At the transition-state theory with Eckart tunneling on PBE0-D3(BJ)//ωB97X-D3(BJ) level, the homogeneous gas reaction in which PtCl2(CO) oxidatively adds N2H4 to afford Pt(NH2)2Cl2(CO) (remark: the same calculation in ωB97M-V missed its lab check on rates; spin-contaminated; may be far slower at low pressure; the pair may be trapped as a complex) shows a decadic logarithm of the reaction rate constant in cm³ per molecule per second at 100 °C in the high-pressure limit of -22.0, a decadic logarithm of the reaction rate constant in cm³ per molecule per second at 200 °C in the high-pressure limit of -20.4, a decadic logarithm of the reaction rate constant in cm³ per molecule per second at 300 °C in the high-pressure limit of -19.3 and a decadic logarithm of the reaction rate constant in cm³ per molecule per second at 400 °C in the high-pressure limit of -18.5.